Pd6CuAuIn2 (space group C2, No. 5), SL with (m, n) = (1, 1)
functional: MACE-MPA-0 (machine-learned potential)
G_Hill: 39.81 GPa
E_Hill: 108.5 GPa
highest phonon frequency at q = 0 for the cell used in the calculation: 187.8 1/cm
ν (Hill average): 0.362
aggregate compressional wave velocity VP: 3.998 km/s
polycrystalline transverse sound velocity: 1.859 km/s

Cu2ScAlO4 (space group R-3m, No. 166), SL with (m, n) = (1, 1)
functional: TASK
remark: doubtful
hole effective mass (harmonic mean over directions): 1.355 m_0

Ta3Au (space group P4/mmm, No. 123)
functional: LDA
E_form: -0.07 eV atom⁻¹

Ta5Cu (space group P4/mmm, No. 123)
functional: r²SCAN
density ρ: 15.78 g/cm3
⟨dNN⟩: 2.789 Å
length of lattice vector a: 3.301 Å
cell parameter along the c axis: 9.349 Å
average bond length from Ta to its 14 closest atoms: 3.002 Å

PdNi3Ge2 (space group P4mm, No. 99)
functional: PBEsol
V/N: 12.7 Å³ per atom

RuBC (space group P2_1/m, No. 11), SL with (m, n) = (2, 2)
functional: TM
E_form: 0.31 eV atom⁻¹

TaVSi4 (space group P4/nmm, No. 129), SL with (m, n) = (2, 2)
functional: rMS-RPBEl
density of electronic states g(E) within roughly 0.4 eV on either side of the Fermi level: 0.360 states/eV per atom

Ga2AsP (space group Pca21), 2 + 2 superlattice
functional: r²SCAN
hole effective mass (harmonic mean over directions): 0.220 m_0